First-principles data

[HSEsol+SOC] orthorhombic Sn3Cu2AuPd6 (space group Pmmm): calculated band gap = 0.00 eV
[r2SCAN-L] trigonal NbHfCS (space group P-3m1): calculated band gap = 0.00 eV
[HSE] ZnH12TeO9 (space group R3), at 3 GPa: calculated band gap = 5.80 eV
[GGA-PBEsol] tetragonal RuS2 (ruthenium disulfide) (space group P42/mnm): calculated band gap = 0.00 eV [experimental value: RuS2 (Pa-3): band gap 1.4 eV]